[DFT (r2SCAN)] θ-CuGa₂, nickel-for-copper substitution (NiCu), 1 out of 8: near-Fermi-level density of states (DOS, window half-width ≈ 0.4 eV) = 0.255 states/eV per atom
[hybrid DFT (HSE06)] hexagonal MgLaAg₂ (#194), gold-for-silver substitution (AuAg), 1 out of 16: near-Fermi-level density of states (DOS, window half-width ≈ 0.4 eV) = 0.602 states/eV per atom
[r²SCAN+D3(BJ)] monoclinic Ta₄Te₃S₅ (#6): near-Fermi-level density of states (DOS, window half-width ≈ 0.4 eV) = 0.528 states/eV per atom
[hybrid DFT (HSE06)] tetragonal CrMnAs (#129), vanadium-for-manganese substitution, 1 out of 8: near-Fermi-level density of states (DOS, window half-width ≈ 0.4 eV) = 0.085 states/eV per atom, degree of spin polarisation around EF = -15.34 %, net μ_spin per cell = 1.999 Bohr magnetons, maximum spin magnetic moment on a single atom = 4.423 Bohr magnetons
[DFT (r2SCAN)] orthorhombic Pd₈AuIn₂ (#71): near-Fermi-level density of states (DOS, window half-width ≈ 0.4 eV) = 0.553 states/eV per atom
[hybrid DFT (HSE06)] tetragonal Zr₂Si (#140), barium-for-zirconium substitution (BaZr), 1 out of 16: near-Fermi-level density of states (DOS, window half-width ≈ 0.4 eV) = 0.499 states/eV per atom
[DFT-PBEsol] Ba2Au3InGa4 (P-4m2), neutral Au vacancy (5-fold site), 30-atom cell: near-Fermi-level density of states (DOS, window half-width ≈ 0.4 eV) = 0.511 states/eV per atom
[hybrid DFT (HSE06)] VNi2Zn (P4/mmm), Al substituting for Zn, 1 in 8: near-Fermi-level density of states (DOS, window half-width ≈ 0.4 eV) = 0.449 states/eV per atom
[optB88-vdW] BaMg4In8 (C2/m), neutral In vacancy (site 1 of 4), 26-atom cell: near-Fermi-level density of states (DOS, window half-width ≈ 0.4 eV) = 0.426 states/eV per atom
[hybrid DFT (HSE06)] tetragonal Y₃TaPt₁₂ (#123), neutral antisite platinum on the yttrium sublattice (PtY) (site 2 of 2), calculated in a cell of 32 atoms: near-Fermi-level density of states (DOS, window half-width ≈ 0.4 eV) = 0.488 states/eV per atom
[DFT (r2SCAN)] hexagonal Ti₃TaC₂ (#194), phosphorus-for-carbon substitution (PC), 1 out of 16: near-Fermi-level density of states (DOS, window half-width ≈ 0.4 eV) = 0.592 states/eV per atom
[DFT (r2SCAN)] orthorhombic HfTa₂SiGe (#26): near-Fermi-level density of states (DOS, window half-width ≈ 0.4 eV) = 0.281 states/eV per atom, Voigt–Reuss–Hill shear modulus = 120.7 GPa, polycrystalline Young's modulus (Hill) = 299.2 GPa, energy relative to the composition-weighted average of HfTa₂Si₂ and HfTa₂Ge₂ in their P4/mbm forms = 1.306 meV per atom, ν (Hill average) = 0.240, longitudinal wave speed cL in a polycrystal = 5.249 km/s